Crystal, Space group, Functional, D(E) averaged from about 0.4 eV below to about 0.4 eV above E_F [states/eV per atom]
Sr3Mg4Y, "P4/mmm, tetragonal", HSE06 hybrid DFT, 0.696